Calculated properties

WIr (Cmmm) (constrained to the VIr lattice) was studied in rev-vdW-DF2, where its computed bandgap equals 0.00 eV. Within MACE-MPA-0 (machine-learned potential), La₄O (Pm3̄m) is found to have a B0 of 47 GPa. Within SCAN0, MgZn2SeTe2 (P3m1) is found to have a computed lowest direct bandgap of 2.336 eV. CaPbSe₂ (P4/mmm) was studied in HSE06, where its computed lowest direct bandgap equals 1.140 eV. Within LDA, MgNiAl₂ (Cmcm) is found to have a density of states within about 0.2 eV of the Fermi energy of 0.346 states/eV per atom. Within r²SCAN+rVV10, Sn4Se7S (Cm) is found to have a volume per atom of 26.0 Å^3/atom. SrCaPt₃Zn (R3m) (+1.5% uniaxial deformation along [11̄00]) was studied in HSE06, where its density of states within about 0.2 eV of the Fermi energy equals 0.244 states/eV per atom, its energy relative to the unstrained structure equals 2.159 meV/atom and its uniaxial stress (+ tensile, − compressive) equals 2.300 GPa. Within HISS+SOC, chalcopyrite MgGeP₂ (biaxial ε∥ = -1%, (100) plane) is found to have a computed bandgap of 2.28 eV. As measured, unstrained MgGeP2 (sphalerite, F-43m) has a band gap of 2.0 eV.